Crystal  Space group  Case  Theory  Remark  Result
tetragonal Br5 Cs2 Ni1  I4mm, tetragonal  (100) face, 11.3 Å film  vdW-DF-C09  -  electron affinity 5.2 eV
Ta2AuAl  -  (110) film, about 8 Å thick, with Ga for the outermost Al  HSE06  -  work function 4.5 eV
monoclinic Nb2 O6 Sn1  C2/m, monoclinic  -  SevenNet-l3i5 (machine-learned potential)  -  formation energy -2.3 eV/atom
tetragonal As2 Cd1  P4₁2₁2, tetragonal  (001) face, 5.1 Å film  LDA  -  ionization energy 4.9 eV
tetragonal Ag8 P1  I4/mmm, tetragonal  neutral silver vacancy (next to 11 Ag and 1 P), 27-atom cell  MS1  -  density of states within about 0.4 eV of the Fermi level 0.297 states/eV per atom
Heusler TaCo₂Al  -  zinc replacing cobalt, 1 in 16  MS-PBEl  -  net spin moment of the cell 15 μB; largest spin moment on one atom 1.190 μB
tetragonal Al1 As8 In7  I4̄m2, tetragonal  neutral arsenic-on-indium antisite defect (site 3 of 3), 32-atom cell, from the pure elements  HSE06  doubtful: it includes the strain energy of another functional's geometry  formation energy 2.2 eV
orthorhombic AgGaS₂  -  -  r²SCAN  -  mean electron effective mass 0.18 m_e
hexagonal Li1 Pb1 Yb1  P6̄m2, hexagonal  (112̄0) face, 9.7 Å film  r²SCAN  -  surface energy 0.9 J/m2
monoclinic Fe4 Pd3 Pt2  C2/m, monoclinic  (100) face, 4.0 Å film  PBEsol+DMFT  -  largest lasting moment of a d shell in the paramagnet 3.024 μB; largest instantaneous moment of a d shell 3.105 μB
tetragonal Pt5 Sn2  P4/mmm, tetragonal  gold replacing platinum (12-fold site), 1 in 20  PBEsol  -  substitution energy 0.5 eV
Ba5RhAu2  Pbam  -  r2SCAN+SOC  -  density of states within about 0.4 eV of the Fermi level 0.682 states/eV per atom
triclinic Ge2 Mg3 Y2  P1̄, triclinic  -  SevenNet-l3i5 (machine-learned potential)  -  volume 23 Å³/atom
hexagonal Ba1 In1 Pd1  P6̄2m, hexagonal  -  SevenNet-0 (machine-learned potential)  -  shear modulus (Hill average) 7.53 GPa; Young's modulus (Hill average) 21.20 GPa; elastic constant C11 41.58 GPa; elastic constant C12 34.47 GPa; elastic constant C13 36.94 GPa; elastic constant C33 50.42 GPa
six-layer hexagonal BaRuO₃  -  -  LDA  doubtful: it includes the strain energy of another functional's geometry  formation energy -2.2 eV/atom
tetragonal Co1 P1 Pd1  P4/nmm, tetragonal  -  MACE-MPA-0 (machine-learned potential)  -  formation energy -0.6 eV/atom